Calculated properties

r2SCAN+U run on Cs2MnF5 (P4/mmm) finished: ρ = 3.97 g/cc, energy above the lowest-energy combination of other phases = -29 meV per atom
r2SCAN meta-GGA run on AlLuCaO4 (Pc, no. 7) finished: volume per atom = 11.1 A^3/atom
RPBE run on half-Heusler NiTiSi, compare: structure finished: bandgap computed using the RPBE functional = 0.74 eV
r2SCAN meta-GGA run on Co8Ta4Hf7 (I4/mmm, no. 139) finished: maximum local moment m_max = 1.52 μB, spontaneous magnetization = 0.00 T, absolute DOS spin polarization at EF = 0.0 %, energy of the lowest non-ferromagnetic order relative to the ferromagnetic state = -1 meV per magnetic atom
r2SCAN meta-GGA run on YbPb2Cl6 (P21/m, no. 11), spin polarization neglected finished: volume per atom = 29.9 A^3/atom
r2SCAN meta-GGA run on InMnY (Imma, no. 74) finished: ρ = 6.32 g/cc, energy above the lowest-energy combination of other phases = 40 meV per atom, cohesive energy (E_coh) = 3.62 eV per atom, DOS(EF) = 0.64 per eV per atom
r2SCAN+rVV10 run on beta-Cu2HgI4 (I-42m) finished: ρ = 6.18 g/cc, energy above the lowest-energy combination of other phases = 5 meV per atom, cohesive energy (E_coh) = 2.36 eV per atom [measured: density = 6.009 g/cm³]
DD-r2SCANH with spin-orbit coupling run on La2Be2TiO7 (P-421m) finished: computed bandgap = 6.62 eV
r2SCAN meta-GGA run on Pd3Mg2Y (P-3m1, no. 164) finished: formation energy from the elements = -0.74 eV per atom
r2SCAN+rVV10 run on AlCoSb2Se6 (Pmn21, no. 31) finished: volume per atom = 22.6 A^3/atom
r2SCAN+rVV10 run on HfLi2I6 (R3, no. 146) finished: ρ = 5.19 g/cc, energy above the lowest-energy combination of other phases = 28 meV per atom, cohesive energy (E_coh) = 3.25 eV per atom
GGA-PBEsol run on SnPbBa2O6 (Fm-3m, no. 225) finished: volume per atom = 14.8 A^3/atom
r2SCAN+U run on U4O11 (C2/m, no. 12) finished: computed smallest direct band-gap energy Eg,dir = 1.30 eV
GGA-PBE run on CsNbCl6 (P63mc) finished: magnetic moment per atom = 0.00 μB per atom
r2SCAN+rVV10 run on Ho2SeS2 (C2, no. 5) (remark: 4f levels left out) finished: computed bandgap = 2.59 eV
r2SCAN+rVV10 run on RhBaNa (Cmcm, no. 63) (remark: the magnetic order is undecided) finished: magnetic moment per atom = 0.00 μB per atom
r2SCAN meta-GGA run on Ba2FeSbO6 (P3m1) finished: volume per atom = 13.8 A^3/atom
r2SCAN meta-GGA run on Mg3SbN (Pm-3m, no. 221) finished: volume per atom = 16.4 A^3/atom
GGA-PBE run on Pb2Pd3S2 (Pmma, no. 51) finished: volume per atom = 21.8 A^3/atom
r2SCAN+rVV10 run on Fe2MoNa4As4 (P-42m, no. 111) finished: largest altermagnetic band splitting = 0.76 eV, mean altermagnetic band splitting = 0.118 eV, E(lowest non-altermagnetic order) − E(lowest altermagnetic order) = -0.9 meV per magnetic atom
r2SCAN meta-GGA run on MnAgSeI (Cc, no. 9) finished: largest altermagnetic band splitting = 0.36 eV, mean altermagnetic band splitting = 0.080 eV, E(lowest non-altermagnetic order) − E(lowest altermagnetic order) = 7.0 meV per magnetic atom
r2SCAN meta-GGA run on Al3GaN4 (I-42m, no. 121) finished: magnetic moment per atom = 0.00 μB per atom
PBEsol+U+V (U and V by linear response) run on MnCsCl4 (R-3, no. 148), element: Mn finished: largest magnetic moment on any atom calculated with PBEsol+U+V = 3.92 μB
r2SCAN+U+rVV10 run on MnGe3O7 (R-3, no. 148) finished: maximum local moment m_max = 4.11 μB, spontaneous magnetization = 0.00 T, energy of the lowest non-ferromagnetic order relative to the ferromagnetic state = -1.5 meV per magnetic atom